Simulation summary

monoclinic Pu2CaK3O9 (space group #8) / r²SCAN+U / energy above the convex hull 41 meV per atom / theoretical density 5.66 g cm⁻³
rhombohedral In2Cd3Se3S3 (space group #146) / r²SCAN+rVV10 / heat of formation -0.7 eV per atom